[DD-PBE0 on HSE06 geometries] alpha-gallium(III) nitride, pair made of a P substitutional on N and a Be substitutional on Ga, charge 0, spin 1/2, about Cs symmetry, nucleus: Ga with 3 N at 1.92 to 1.93 Å and 1 P at 2.25 Å, 2.25 Å from the atom with the most spin (remark: the isotropic part lacks core polarization): ⁶⁹Ga isotropic hyperfine coupling = -40.4 MHz, ⁶⁹Ga anisotropic hyperfine parameter b (A∥ = a + 2b) = 4.09 MHz